HCl adsorbed on α-cristobalite SiO2(101) with 4.9 NH2 per nm² (coverage 0.61 per nm², intact) was studied in HSE06-D3//r²SCAN+rVV10 (remark: not checked against measurements; the surface is metastable, as it has a lower form; at best metastable, as a reacted form is lower in r2SCAN+rVV10), where its binding energy to the surface (negative if bound) equals -0.44 eV.
Within rev-vdW-DF2, the W(C6H6)2/W(110) adsorption system (remark: this method missed its lab check) is found to have a ΔE_ads (negative for stable adsorption) of -1.91 eV and an energy of formation from W(s), CH4(g) and H2(g) of 13.33 eV.
GaMe3 adsorbed on bare monoclinic ZrO2(-111) (coverage 0.75 per nm², intact) was studied in HSE06-D3//r²SCAN+rVV10 (remark: not checked against measurements), where its binding energy to the surface (negative if bound) equals -1.72 eV.
HF adsorbed on TiN(111), with a full layer of O in the places of the next N, and H on one O in three (coverage 1.08 per nm², intact) was studied in RPA@PBEsol//r²SCAN+rVV10 (remark: not checked against measurements; an idealized termination), where its binding energy to the surface (negative if bound) equals -0.50 eV.
TaCl5 adsorbed on Si(100)-(2×1) with one OH and one H per dimer, all OH on the same side of the row (coverage 0.85 per nm², intact) was studied in r²SCAN+rVV10 (remark: not checked against measurements), where its binding energy to the surface (negative if bound) equals -1.49 eV.
Within RPBE, OH(ads) on clean Ti(0001) (coverage 0.84 per nm², intact) (remark: the same calculation in r2SCAN+rVV10 missed its lab check; the slab's magnetism is unchecked; at best metastable, as a reacted form is lower in r2SCAN+rVV10) is found to have a binding energy to the surface (negative if bound) of -5.14 eV.
Ti(OMe)4 adsorbed on bare anatase TiO2(101) (coverage 0.86 per nm², intact) was studied in ωB97M-V//r²SCAN+rVV10 (remark: not checked against measurements; counts from the monomer, though the vapour can be largely dimers), where its binding energy to the surface (negative if bound) equals -2.68 eV.
Within vdW-DF2, imidazole adsorbed on bare RuO2(110) (coverage 0.85 per nm², intact) (remark: the same calculation in r2SCAN+rVV10 missed its lab check) is found to have a binding energy to the surface (negative if bound) of -1.88 eV.
hydroxylated monoclinic HfO2(-111) (2.3 terminal OH and 2.3 bridging OH per nm²) with adsorbed NbCl5 (coverage 0.76 per nm², intact) was studied in rev-vdW-DF2//r²SCAN+rVV10 (remark: not checked against measurements; a bond of the surface opens), where its binding energy to the surface (negative if bound) equals -2.47 eV.
Within optB88-vdW//rev-vdW-DF2, atomic Cl adsorbed on Al-terminated θ-CuAl2(001) precovered with 4.1 CH3 per nm² (1.46 nm² cell) (remark: the same calculation in rev-vdW-DF2 missed its lab check on clean surfaces; the surface itself rearranges) is found to have a ΔE_ads (negative for stable adsorption) of -3.93 eV and a coverage-induced change in adsorption energy from the clean surface (positive if weaker) of 0.01 eV.
Within rev-vdW-DF2, OsO4(ads) on clean Cu(111) (coverage 1.14 per nm², intact) (remark: the same calculation in r2SCAN+rVV10 missed its lab check) is found to have a binding energy to the surface (negative if bound) of -0.91 eV.
the CH3CCC(CH3)O/Mo(110) adsorption system was studied in rev-vdW-DF2 (remark: this method missed its lab check), where its ΔE_ads (negative for stable adsorption) equals -4.94 eV and its formation energy referenced to gas-phase CH4, H2O and H2 equals 2.52 eV.